| crystal | case | method | remark | CTL (+1/0) referenced to the VBM of single-layer MoS₂ [eV] | CTL (0/-1) referenced to the VBM of single-layer MoS₂ [eV] |
|---|---|---|---|---|---|
| an S vacancy with added Cl near the interface of amorphous SiO2 on monolayer MoS2 | 1.5 Å into the monolayer MoS2 from interface 1 | HSE06+D3(BJ) | one site in one model; this method missed its lab check | 1.40 | 2.05 |